Computed values

Crystal, System, Theory, Remark, Piezoelectric constant e33 [C/m²], Piezoelectric constant e31 [C/m²], Piezoelectric constant e32 [C/m²], Piezoelectric constant e15 [C/m²], Piezoelectric constant e24 [C/m²]
polar orthorhombic (Pca21) HfO2 with Nd on 6.25% of the cation sites and compensating vacancies on 1.56% of the O sites, "stress-free, one quasi-random Hf30Nd2O63 cell, single domain, axis 1 the long one and 3 along the polarization as counted from fluorite", r²SCAN+rVV10, not checked against measurements, -1.49, -1.54, -1.52, -0.25, 0.59